Simulation summary

## NiI$_{2}$ on a NiSi(010) surface terminated by both Ni and Si atoms (indexed with b < a < c)
r²SCAN+rVV10//rev-vdW-DF2 results
remark: the same calculation in rev-vdW-DF2 missed its lab check
energy of adsorption (negative = exothermic): -4.34 eV
formation energy with Ni(s), HI(g) and H$_{2}$(g) as reference states: -3.75 eV